According to r2SCAN, Ni3Be2 [P4/mmm, no. 123] has a mass density of 7.13 g/cm3, an energy relative to the most stable decomposition products of 18 meV/atom, an atomisation energy per atom of 4.66 eV per atom and a density of states at the Fermi energy of 0.67 per eV per atom.